Calculated properties

r2SCAN with HSE06 band edges predicts that CaGa2O4 (Pna21) has a p-type doping limit above the VBM of 1.28 eV and an E$_{C}$ − E$_{F}$ at the n-type dopability limit of -0.16 eV.
DFT-HSE06 gives the H interstitial complexed with a Si vacancy defect in sinoite (Si$_{2}$N$_{2}$O) a M$_{tot}$ (q = -2) of 1 μ_B.